With PBE+D3, we obtain for Sn2GeSiO8 [P2/m] ((001) plane strained biaxially by +2.25%) a theoretical VBM–CBM gap of 0.71 eV.

Calculations on WZnO4 [F-43m] with GGA-PBEsol yield a G_VRH of 10.82 GPa, a VRH Young's modulus of 30.81 GPa, a second-order elastic constant C11 of 75.33 GPa, a second-order elastic constant C12 of 63.08 GPa and a second-order elastic constant C44 of 15.84 GPa.

With LDA, we obtain for Ru9Re [P-6m2] ((0001) plane strained biaxially by +1%) a density of states within about 0.2 eV of the Fermi energy of 0.789 states/eV per atom, a strain energy per atom of 5.455 meV/atom and a mean in-plane stress (negative in compression) of 7.369 GPa.

With SevenNet-l3i5 (machine-learned potential), we obtain for VGeGa [Fdd2] (remark: without LO-TO splitting) a top zone-centre optical mode of 302 cm⁻¹.